Computed values

crystal & symmetry & case & method & remark & result \\
\hline
ordered In₀.₂₅Ga₀.₇₅P₀.₅Sb₀.₅ & P3m1, trigonal & on the lattice of InAl3P2Sb2 & DFT (r2SCAN) & - & average distance from each atom to its closest neighbor 2.519 Å; mean Ga-site bond distance (CN = 4) 2.572 Å \\
Ba₂ScAuO₄ & P4/mmm, tetragonal & on the lattice of Ba2ScAgO4 & DFT (r2SCAN) & - & average distance from each atom to its closest neighbor 2.222 Å; mean Au-site bond distance (CN = 2) 2.005 Å \\
alpha-TiCr₂ & - & +2.25% shear strain between [001] and [110] & DFT (r2SCAN) & - & average distance from each atom to its closest neighbor 2.533 Å; distance from chromium to the closest atom in its first coordination shell 2.393 Å; longest Cr–neighbour distance in the first coordination sphere 2.431 Å \\
corundum-type In₂S₃ & - & -3% biaxial strain in the (11-20) plane, other dimensions held & hybrid DFT (HSE06) & - & average distance from each atom to its closest neighbor 2.499 Å; distance from sulfur to the closest atom in its first coordination shell 2.495 Å; longest S–neighbour distance in the first coordination sphere 2.684 Å \\
Sr4HfPbO8 & P2/m & +6.75% shear strain between [001] and [010] & DFT (r2SCAN) & - & average distance from each atom to its closest neighbor 2.232 Å; distance from strontium to the closest atom in its first coordination shell 2.459 Å; longest Sr–neighbour distance in the first coordination sphere 2.937 Å \\
TlPS₂Se₂ & P1, triclinic & on the lattice of InPS2Se2 & DFT (r2SCAN) & - & average distance from each atom to its closest neighbor 2.191 Å; mean Tl-site bond distance (CN = 4) 2.642 Å \\
Sr₃TaVO₈ & R3m, rhombohedral & on the lattice of Sr3VAsO8 & DFT (r2SCAN) & - & average distance from each atom to its closest neighbor 1.922 Å; mean Ta-site bond distance (CN = 4) 1.825 Å \\
Zn₂PbSeS₃ & Cm, monoclinic & on the lattice of Zn2SnSeS3 & hybrid DFT (HSE06) & - & average distance from each atom to its closest neighbor 2.385 Å; mean Pb-site bond distance (CN = 4) 2.525 Å \\
AuTlBr₄ & C2/m, monoclinic & -2.25% biaxial strain in the (010) plane, other dimensions held & r2SCAN+rVV10 & - & average distance from each atom to its closest neighbor 2.597 Å; distance from gold to the closest atom in its first coordination shell 2.449 Å; longest Au–neighbour distance in the first coordination sphere 2.449 Å \\
KHfF₅ & Immm, orthorhombic & - & DFT (r2SCAN) & doubtful: two programs disagree under PBEsol & average distance from each atom to its closest neighbor 2.074 Å; mean Hf-site bond distance (CN = 6) 2.007 Å \\
MoPt₂Zn & P4/mmm, tetragonal & on the lattice of MoRh2Zn & DFT (r2SCAN) & - & average distance from each atom to its closest neighbor 2.626 Å; mean Pt-site bond distance (CN = 12) 2.709 Å \\
Cs₂CaZn₂Se₃S & Cm, monoclinic & on the lattice of Cs2SrZn2Se3S & hybrid DFT (HSE06) & - & average distance from each atom to its closest neighbor 2.779 Å; mean Ca-site bond distance (CN = 10) 3.263 Å \\
Sc₂Pb & P6₃/mmc, hexagonal & on the lattice of Sc2Sn & DFT (r2SCAN) & - & average distance from each atom to its closest neighbor 2.965 Å; mean Pb-site bond distance (CN = 11) 3.147 Å \\
BaReN₃ & Cmcm, orthorhombic & on the lattice of BaMnN3 & DFT (r2SCAN) & - & average distance from each atom to its closest neighbor 1.787 Å; mean Re-site bond distance (CN = 4) 1.870 Å \\
Rb4SSe & P4/mmm & on the lattice of K4SSe & DFT (r2SCAN) & - & average distance from each atom to its closest neighbor 3.246 Å; mean Rb-site bond distance (CN = 10) 3.571 Å \\
MgLaPt₂P₂ & P-3m1, trigonal & on the lattice of MgLaNi2P2 & DFT (PBEsol) & - & average distance from each atom to its closest neighbor 2.465 Å; mean Pt-site bond distance (CN = 7) 2.543 Å \\